PBEsol gives cubic Au1 Cd1 Mg2 [No. 225] an energy of formation of -0.4 eV/atom.
SCAN gives rhombohedral Pb7 S4 Se3 [No. 166] (R-3m configuration, 43% heteroatomic pairs) (remark: doubtful: it includes the strain energy of another functional's geometry) an energy of formation of -0.6 eV/atom.
PBEsol gives trigonal As4 Ga1 Sc3 [No. 156] an energy of formation of -0.8 eV/atom.
PBEsol gives rhombohedral Al2 B2 O7 Sr1 [No. 155] an energy of formation of -2.9 eV/atom.
PBE predicts that SmCo8NiGa2 [I41/amd] has an energy of formation of -0.1 eV/atom.
PBE gives cubic Ag1 Au1 Hg2 [No. 225] an energy of formation of 0.1 eV/atom.
PBEsol+D3 predicts that monoclinic As3 Ga5 In1 Sb3 [No. 8] (remark: doubtful: it includes the strain energy of another functional's geometry) has an energy of formation of -0.2 eV/atom.
PBE+D3(BJ) predicts that orthorhombic Al1 As1 Ga1 Sb1 [No. 25] has an energy of formation of -0.2 eV/atom.
SevenNet-l3i5 (machine-learned potential) gives tetragonal Ca1 Cu2 O4 Sr1 [No. 123] an energy of formation of -1.7 eV/atom.
optB88-vdW predicts that trigonal C6 Hf1 Nb1 Ti4 [No. 156] has an energy of formation of -1.0 eV/atom.
r2SCAN predicts that WMoS2Se2 [P-6m2] (remark: doubtful: it includes the strain energy of another functional's geometry) has an energy of formation of -0.8 eV/atom.
PBEsol gives hexagonal Sb4 Sn3 [No. 176] (remark: doubtful: it includes the strain energy of another functional's geometry) an energy of formation of 0.2 eV/atom.